Computed values

* TaAuZn [F-43m, no. 216]: r²SCAN magnetic moment 0.00 μB/atom
* ordered Sr0.5Ca0.5CO3 [P21, no. 4]: r²SCAN magnetic moment 0.00 μB/atom
* CaLa2MgAl2 [P-3m1, no. 164]: GGA-PBE formation energy -0.28 eV/atom
* BaBiO2I [Cmcm], gap: HSE06, wavelength: 589, thickness: 500: r²SCAN+rVV10 with independent particles and HSE06's gap, at 589 nm refractive index at 589 nm, if that lies below the direct gap 2.19, birefringence at 589 nm, if that lies below the direct gap 0.112
* CrTiBr6 [P42/m, no. 84]: r²SCAN+U+rVV10 density 4.01 g/cm³
* K4TiSe4 [I-4, no. 82]: GGA-PBE volume 41.2 Å³/atom
* gamma-manganese oxyhydroxide: r²SCAN spin polarisation of a current along its best direction 0.0 %, largest altermagnetic splitting 0.00 eV, mean altermagnetic splitting 0.000 eV, lead of the best altermagnetic order over the best other -47.3 meV per magnetic atom
* Na2CdTiS4 [P2/c, no. 13]: HSE theoretical band gap 1.97 eV